First-principles data

AsNbO4 (Pna21) by DFT (LDA) => calculated E_gap 2.59 eV
YScInN3 (No. 44) by DFT-PBEsol => electron effective mass m* 0.38 m0
copper(I) iodide (No. 156) by DFT (LDA) => electron effective mass m* 0.20 m0 [experiment: CuI (cubic (Td)): electron mass 0.3 m_e (single crystal)]
(010) In2GaAlAs4 surface (No. 8), 10.5 Å thick film by DFT-PBE => mean distance to the closest neighbouring atom 2.525 Å, film thickness (nucleus to nucleus) 9.076 Å, shortest interatomic distance d_min 2.452 Å
(110) δ-titanium hydride surface (No. 225), 14.1 Å thick film by DFT-PBE => near-Fermi-level density of states (DOS, window half-width ≈ 0.2 eV) 0.558 states/eV per atom
(100) CdZnF4 surface (No. 65), 13.9 Å thick film by DFT (r2SCAN) => calculated minimum direct energy gap 3.143 eV
(11-20) LiIr surface (No. 187), 7.9 Å thick film by DFT (LDA) => surface formation energy 2.64 J/m²
Ga2NbSbO8 (No. 8) by DFT (r2SCAN) => lattice constant a 12.38 Å, lattice parameter b 3.829 Å, unit-cell parameter c 6.578 Å